Calculated properties

| crystal | space group | system | method | remark | result |
|---|---|---|---|---|---|
| the reaction CHOH* → CH* + OH* on Ru(0001) | - | - | optB88-vdW//rev-vdW-DF2 | not checked against measurements | reaction energy (each species adsorbed separately) -1.22 eV |
| neutral Ru atom interacting with a neutral I atom in vacuum | - | lowest electronic state found, relative to the separate atoms | scalar-relativistic Hartree-Fock | not checked against measurements | interaction energy (0.8 Å apart) 663.5 eV; interaction energy (0.9 Å apart) 422.0 eV; interaction energy (1 Å apart) 275.1 eV; interaction energy (1.1 Å apart) 181.6 eV; interaction energy (1.2 Å apart) 120.6 eV; interaction energy (1.3 Å apart) 79.92 eV |
| an interstitial O2 molecule in amorphous In-Zn oxide (In:Zn = 2:1) | - | at a site beside a void where it rests at charge 0 as a triplet O2 molecule, with O bonded to Zn at 2.18 Å, In at 2.62 Å, and O bonded to In at 2.59 Å | DFT-HSE06 | a learned potential made the glass; not checked against measurements, and a related check on crystals missed; one site in one model; includes a lasting rearrangement of the glass | effective correlation energy U 0.96 eV |
| reaction 1/2 [RhCl(PF3)2]2(g) + 1/4 N2H4(g) → Rh(s) + 2 PF3(g) + 1/4 N2(g) + HCl(g) | - | - | RPBE//rev-vdW-DF2 | this method missed its lab check, putting depositions too far uphill | electronic reaction energy 0.81 eV; reaction free energy with each gas at 1 bar (200 °C) -1.29 eV; reaction free energy with each gas at 1 bar (300 °C) -1.67 eV; reaction free energy with each gas at 1 bar (400 °C) -2.04 eV |
| aqueous ligand substitution [VOF3(HF)(H2O)] + HF → [VF5(H2O)] + H2O | - | - | ωB97M-V/SMD//B3LYP-D4 with no outer waters | not checked against measurements, and ωB97M-V/SMD's mean absolute error on binding constants is 8.1 log units | log10 of the equilibrium constant at 25 °C -14.5; standard Gibbs energy of reaction at 25 °C 82.7 kJ/mol |
| (La, Ti)-codoped ZrO2 in the antipolar Pbca structure (12.5% and 6.25% cation substitution, respectively, with compensating vacancies at 3.12% of O sites) | - | stress-free, one quasi-random Zr26La4Ti2O62 cell | HSE06 on r2SCAN+rVV10 geometries | not checked against measurements; the polar phase is strongly distorted | highest filled level relative to the polar Pca21 phase's (aligned at the anions) -0.05 eV; lowest empty level relative to the polar Pca21 phase's (aligned at the anions) 0.27 eV |
| amorphous HfO2 with 6.7 OH per nm² | - | H2O adsorbed on a full inhibitor layer of benzenethiol (bound by PhSH + OH* → C6H5S* + H2O; 4.2 per nm²), 1.19 nm² cell | r2SCAN+rVV10 | one patch of a glass that a learned potential made | shortest distance from the molecule's O to the surface's Hf 2.37 Å; shortest distance from the molecule's H to the surface's O 1.98 Å; shortest distance from the molecule's H to the surface's S 2.39 Å; net Bader charge of the adsorbed molecule -0.01 e |
| interstitial N in the subsurface of Al-terminated θ-CuAl2(001) | - | the most weakly bound atom of an adsorbed layer of 5.5 N atoms/nm² (4 per cell), with the others left on the surface, most stable site 2.15 to 4.3 Å deep | rev-vdW-DF2 | - | height of N above the clean surface's top atoms -3.46 Å; distance from N to the nearest Al 1.89 Å; distance from N to the nearest other N of the layer 4.51 Å; Bader charge of N -2.36 e |
| displacement of one H2O from aqueous [In(H2O)6]³⁺ by SO4²⁻ to form [In(SO4)(H2O)5]⁺ | - | ligand, in any protonation state: sulfate | LC-ωPBE-D3(BJ)/SMD//B3LYP-D4 with no outer waters | the same calculation in ωB97M-V/SMD missed its lab check; the method's mean absolute error on like measurements is 8.8 log units | log10 of the binding constant at 25 °C 15.6 |
| the aqueous equilibrium [Mn(H2O)6]²⁺ + C2H3N3 ⇌ [Mn(C2H3N3)(H2O)5]²⁺ + H2O | - | ligand, in any protonation state: 1,2,4-triazole | LC-ωPBE-D3(BJ)/SMD//B3LYP-D4 with no outer waters | the same calculation in ωB97M-V/SMD missed its lab check; the method's mean absolute error on like measurements is 8.8 log units | log10 of the binding constant at 25 °C 0.6 |
| HN(CH3)2···cyclo[OSiH2OSiH2] reactant complex leading to CH3N(CH3)SiH2OSiH2OH in the gas phase | - | singlet; second reactant: a molecular model of a siloxane ring of two Si; surface modeled: silica | r2SCAN-D4//ωB97X-D3(BJ) | not checked against measurements | enthalpy at 298 K relative to the separated reactants -68.1 kJ/mol |
| gas-phase ion-pair formation e⁻ + EtCOOH → C2H5⁺ + HOCO⁻ + e⁻ | - | parent molecule: propionic acid | ωB97M-V//ωB97X-D3(BJ) | not checked against measurements | thermochemical threshold energy at 0 K 10.51 eV |
| polar orthorhombic (Pca2_1) HfO2, Y on 3.12% of cation sites, Gd on 3.12% of cation sites, compensating O vacancies on 1.56% of O sites | - | stress-free, one quasi-random Hf30YGdO63 cell, uniform polarization reversal through the tetragonal structure | DFT (LDA) | the same calculation in r2SCAN+rVV10 missed its lab check; the tetragonal structure is distorted; real films switch at far lower fields | intrinsic coercive field from the path's steepest slope (forward) 15.4 MV/cm; intrinsic coercive field from the path's steepest slope (backward) 11.9 MV/cm |
| near-interfacial H_i defect in an a-SiO2/a-InGaZnO4 stack | - | 0.6 Å into the amorphous SiO2 from interface 2, bonded to 1 O at charge +1, bonded to 1 In + 1 Zn at charge -1 | DFT-HSE06 | one site in one model; one charge is only metastable; includes a wider rearrangement of the stack; its depth differs with its charge; this method missed its lab check | transition level above valence band of amorphous InGaZnO4 (+1/-1) 3.58 eV; transition level below conduction band of amorphous InGaZnO4 (+1/-1) -0.95 eV; transition level above valence band of amorphous SiO2 (+1/-1) 4.70 eV; transition level below conduction band of amorphous SiO2 (+1/-1) 2.77 eV |
| the reaction SiH3Br* → SiH3* + Br* on Si-terminated tetragonal MoSi2(112) | - | - | harmonic transition-state theory on optB88-vdW//rev-vdW-DF2 | the same calculation in rev-vdW-DF2 missed its lab check on barriers | log10 of the forward rate constant in s⁻¹ (200 °C) 8.7; log10 of the forward rate constant in s⁻¹ (300 °C) 9.3; log10 of the forward rate constant in s⁻¹ (400 °C) 9.6; log10 of the backward rate constant in s⁻¹ (300 °C, per site at unit coverages) -1.6; log10 of the reaction probability per collision from the gas (300 °C) -2.4 |
| dangling Ge orbital (three Ge back-bond partners) close to the boundary between a nitrided GeO2 dielectric and (001)-oriented Ge | - | 0.9 Å into the Ge from interface 2, total charge 0, reaction: Ge• + H2 → Ge-H + H | RPBE + transition-state theory with a kT/h prefactor | one path at one site in one model; the released atom ends up bonded, not free; not checked against measurements | log10 of the zero-point-corrected forward rate per second (at 125 °C) -8.7; log10 of the zero-point-corrected forward rate per second (at 400 °C) 0.4; log10 of the zero-point-corrected reverse rate per second (at 125 °C) 4.3; log10 of the zero-point-corrected reverse rate per second (at 400 °C) 8.0 |
| amorphous indium gallium oxide with an atomic In:Ga ratio of 2:1 | - | O atom (bonded to 3 In and 1 Ga; 3.74 Å from the defect) at an O vacancy (charge 0; the missing O was bonded to 1 In and 2 Ga; nearest metals Ga at 2.0 Å, In at 2.1 Å, Ga at 2.3 Å, In at 2.4 Å and In at 3.2 Å) | LAK on r2SCAN geometries | such values missed their lab check; a learned potential made the glass | quadrupole coupling C_Q of ¹⁷O -1.59 MHz |
| acetic acid adsorbed on hydroxylated bixbyite In2O3(111), with 3.4 bridging OH per nm² | - | coverage 0.56 per nm², intact | ωB97M-V//r2SCAN+rVV10 | not checked against measurements; at best metastable, as a reacted form is lower in r2SCAN+rVV10 | adsorption energy (negative if bound) -1.15 eV |
| gas-phase electron-impact dissociative ionization V(SiH3)Cl3 + e⁻ → SiH3⁺ + VCl3 + 2e⁻ | - | - | ωB97M-V//ωB97X-D3(BJ) | not checked against measurements | thermochemical threshold energy at 0 K 9.33 eV |
| amorphous In-Ga-Zn-O (In:Ga:Zn = 4:2:3) | - | In atom (with a share of the trapped electrons; neighbours O at 2.10, 2.25 and 2.25 Å; nearest metal Zn at 2.67 Å; 2.65 Å from the defect) at interstitial H (charge -1; as a hydroxyl; nearest metals Zn at 2.5 Å, In at 2.5 Å, In at 2.5 Å, In at 2.7 Å and Zn at 2.9 Å) | LAK ΔSCF on r2SCAN geometries | not checked against measurements; a learned potential made the glass; it may ionize in a larger cell; metals trap two of the electrons, and in HSE06 such forms are almost never as stable as charge +1; without the cell's charged background, about 0.2 eV higher per unit of positive charge | core-level In 3d binding-energy shift (relative to its element's mean in the defect-free film) -0.49 eV |
| SiO2(101) surface (α-cristobalite) bearing 4.9 OH/nm² as single silanols | - | reaction O-H* + O-AlCl2* → (O)2AlCl* + HCl (later ligand exchange; following O-H* + AlCl3 → O-AlCl2* + HCl; the grafted Al is bonded to one O and one OH of the surface), 1.63 nm² cell | RPBE//r2SCAN+rVV10 | not checked against measurements | reaction energy (to the separated products) 1.08 eV; reaction energy (to the separated products, at the best site found) 1.04 eV; reaction energy (to the adsorbed products, before desorption) 1.04 eV; desorption energy of the gaseous product 0.03 eV |
| F-covered Si(100)-p(2×1) with all dimers doubly occupied (one F per dimer Si) | - | N atom (in N2, which has no bond to the surface; bonded to N; one of 2 alike) of reacted N2O (split into N2 (with no bond to the surface) and O (on Si)), coverage 0.85 per nm² | r2SCAN on r2SCAN+rVV10 geometries | other products may be lower; less sure, as electrons probably drifted into a level that the hole pulls down | Bader charge of N (with the core hole, counting its charge) -0.44 e; adsorbate's gain of Bader electrons with the core hole (which overstates the charge transfer) 0.25 |
| InGaZnO4 with an amorphous structure | - | O atom (neighbours Zn at 1.94 Å (which has 3 O), Zn at 1.98 Å (4 O), Zn at 2.01 Å (3 O), Zn at 2.04 Å (5 O); 2.34 Å from the defect) at an O vacancy (charge +1; the missing O was bonded to 1 In, 1 Ga and 2 Zn; nearest metals Zn at 1.6 Å, Ga at 1.9 Å, Zn at 2.3 Å, In at 3.0 Å and Ga at 3.2 Å) | LAK on r2SCAN geometries | not checked against measurements; a learned potential made the glass; the structure isn't a minimum in HSE06; this form is never the stable one in HSE06 | isotropic ¹⁷O hyperfine coupling -72.5 MHz; principal ¹⁷O hyperfine value (smallest in size) -63.9 MHz; principal ¹⁷O hyperfine value (middle in size) -64.0 MHz; principal ¹⁷O hyperfine value (largest in size) -89.7 MHz |
| gaseous HCOCl⁺ | - | doublet, cation of: formyl chloride | ωB97X-D3(BJ) | - | Hirshfeld spin population on the H atom 0.06; Hirshfeld spin population on the Cl atom 0.09 |
| OH-terminated amorphous Ta2O5 (4.7 OH nm⁻²) | - | HfCl4 adsorbed on a full inhibitor layer of (dimethylamino)trimethylsilane (bound by SiMe3(NMe2) + H* → SiC3H9* + C2H7N; 3.9 per nm²), 1.27 nm² cell | transition-state theory on ωB97M-V//r2SCAN+rVV10 | not checked against measurements; one patch of a glass that a learned potential made; the slab has a lower form; with estimated vibrations | log10 of the rate constant of molecular desorption in s⁻¹ (150 °C) 12.1; log10 of the rate constant of molecular desorption in s⁻¹ (250 °C) 13.0 |
| AlN(0001), with NH2 on three in four of the top Al atoms and NH3 on the rest | - | band of the rock of NH3 bonded to Al (6 modes per cell), 1.0 nm² cell | rev-vdW-DF2 | not checked against measurements; the slab has an unscreened polarization field | infrared intensity (per cell, field normal to the surface) 7.3 km/mol |
| adsorbed HfBr4 on clean RuO2(110) | - | coverage 0.85 per nm², intact | r2SCAN+rVV10 | partly dissociated, with a bond stretched by over 18%; the slab's magnetism is unchecked; the slab's magnetism is probably much exaggerated; at best metastable, as a reacted form is lower in r2SCAN+rVV10 | deformation energy of the surface 1.01 eV; deformation energy of the adsorbate 3.39 eV; interaction energy of the deformed adsorbate and surface -7.76 eV; nonlocal dispersion term of the adsorption energy -0.77 eV; zero-point energy change on adsorption 0.01 eV; highest harmonic wavenumber of the adsorbate 241 cm-1 |
| MoO2Cl2* → MoOCl2* + O* on Mo(110) already carrying 10.7 × 10¹⁴ NH/cm² | - | 1.12 nm² cell | rev-vdW-DF2 | the layer rearranges into a higher form than its reference, and a lower one may exist | Mo-O distance in the transition state (breaking bond) 3.06 Å; magnitude of the transition state's imaginary frequency (rigid slab) 88 cm-1; net Bader charge on the adsorbate in the transition state -2.15 e; zero-point correction to the forward barrier -0.03 eV |
| cubic Ge (germanium) | Fd-3m | substitutional Hf on the Ge site at the (111) extrinsic stacking fault, charge 0, relative to its site in the bulk | HSE06 on r2SCAN geometries (VASP) | not checked against measurements | site energy (1.2 Å from the fault's middle, in cubic stacking) -0.085 eV; site energy (2.0 Å from the fault's middle, in hexagonal stacking) -0.116 eV; site energy (4.5 Å from the fault's middle, in hexagonal stacking) -0.128 eV |
| bare TiN(100) slab | - | reaction Mo(C6H6)2 → C12H11Mo* + H* (by C-H scission, on the surface's metal atoms) at a full inhibitor layer of acetylacetone (enol) (bound by Hacac → C5H7O2* + ½ H2; 3.4 per nm²), 1.78 nm² cell | optB88-vdW//r2SCAN+rVV10 | not checked against measurements; from a constrained structure, not a true saddle; its electronic state is in doubt | activation barrier (from the adsorbed state) 5.36 eV |
| isolated Ca atom on a suspended pristine GaSe monolayer | - | where it lands, in a periodic sheet of 64 atoms | r2SCAN+rVV10 | - | highest filled level relative to the vacuum (on the atom's side) -4.39 eV; lowest empty level relative to the vacuum (on the atom's side) -2.68 eV |
| reaction of HF with SiH(GeH3)2(SiH3) in water to give SiF(GeH3)2(SiH3) and H2 | - | undissociated molecules at 1 mol/L in pure water, no explicit solvent | r2SCAN-D4/SMD//B3LYP-D4 | checked against only a few measurements; the continuum hydrates HF too weakly | Gibbs energy of reaction at 25 °C -74.4 kJ/mol |